rev-vdW-DF2 run on surface reaction Ta((CH₃)₃CNH)(NH₃)(ads) → Ta(NH₃)(ads) + (CH₃)₃CNH(ads) on N-terminated ε-TaN(101̄1) finished: Ta-N distance in the transition state (breaking bond) = 3.22 Å, magnitude of the transition state's imaginary frequency (rigid slab) = 95 cm-1, net Bader charge on the adsorbate in the transition state = 0.56 e, zero-point correction to the forward barrier = -0.03 eV
ωB97M-V//r2SCAN+rVV10 run on 4H-polytype SiC, (0001̄) surface with bilayer steps, remaining dangling bonds terminated by H, reaction Cl* → Cl(g) (desorption of a radical) at a surface Si atom at a step's edge, adjacent Si-H group, surface supercell of 2.62 nm² (remark: not checked against measurements) finished: desorption energy = 5.10 eV
ωB97M-V/C-PCM//B3LYP-D4 run on aqueous-phase scission of the germanium–oxygen bond in Ge(OH)F₂-OGe(OH)₃ (a molecular model for GeO₂) by HCl, 3 extra explicit H2O, [preassociated etchant] = 1 M, associative mechanism (remark: this method missed its lab check; the change with temperature is unreliable) finished: log10 of the Eyring rate per bond in s⁻¹ (80 °C, 1 mol/L of preassociated etchant) = 8.0
r2SCAN+rVV10 run on tBuCOOH adsorbed on bare Cu2O(111), coverage 0.81 per nm², intact finished: deformation energy of the surface = 0.45 eV, deformation energy of the adsorbate = 0.32 eV, interaction energy of the deformed adsorbate and surface = -2.53 eV, nonlocal dispersion term of the adsorption energy = -0.35 eV
r²SCAN run on m-phase ZrO₂ (P21/c) with a tellurium content of 6.25% of all cations, zero stress, one Zr₃₀Te₂O₆₄ special quasirandom structure (SQS) (remark: not checked against measurements) finished: mean optical permittivity = 4.96
r2SCAN+rVV10 run on carbon (C) in No. 194, graphite-like structure, under pure shear stress on (0001) along [11̄00] (remark: this method missed its lab check; so low a stress is rough, and there may be a later peak) finished: ratio of the ideal strength to the shear modulus = 0.057
PBE0-D3(BJ)//ωB97X-D3(BJ) run on the gas-phase dissociative electron attachment e⁻ + Ru(PhEt)(C4H6) → Ru(C4H6)⁻ + PhEt, PhEt: ethylbenzene, ligand: butadiene (remark: not checked against measurements) finished: thermochemical threshold energy at 0 K = 2.70 eV
r2SCAN+rVV10 run on amorphous Si3N4 with 4.3 NH2 and 4.3 NH per nm², reaction [C2H3O2]* + TiCl4 → Cl* + [C2H3O2]TiCl3 at a full inhibitor layer of acetic acid (bound by AcOH + NH2* → C2H3O2* + NH3; 4.3 per nm²), 1.16 nm² cell (remark: one patch of a glass that a learned potential made; the slab has a lower form) finished: Bader charge of the reacting Si atom at the transition state = 3.21 e, Bader charge of the reacting O atom at the transition state = -1.34 e, Bader charge of the reacting Ti atom at the transition state = 2.05 e, Bader charge of the reacting Cl atom at the transition state = -0.56 e